the reaction Al(CH3)3Br* → Al(CH3)3* + Br* on Mo(110) / harmonic transition-state theory on r2SCAN+rVV10//rev-vdW-DF2 (remark: the same calculation in rev-vdW-DF2 missed its lab check on barriers; the path may rise further; only an estimate, as no saddle converged; further bonds break past the saddle) / lg(k_rev/s⁻¹) at 300 °C, site-normalised, unit coverages 1.8